{"formula": "ordered Ga0.6Al0.4P0.8Sb0.2", "sg": "Imm2, no. 44", "case": "(100)-oriented surface, 7.9 Å thick", "xc": "HSE06", "electron affinity χ [eV]": 3.97}
{"formula": "MgHgS2", "case": "(010) film, about 9 Å thick (on the ordered crystal's own axes), with Zn for the outermost Hg", "xc": "r2SCAN", "electron affinity χ [eV]": 3.88}
{"formula": "YAsO", "sg": "Imm2, no. 44", "case": "(100)-oriented surface, 3.9 Å thick", "xc": "LDA", "electron affinity χ [eV]": 3.70}
{"formula": "InBiSe3", "sg": "Pnma, no. 62", "case": "(100)-oriented surface, 4.9 Å thick", "xc": "HISS", "electron affinity χ [eV]": 4.73}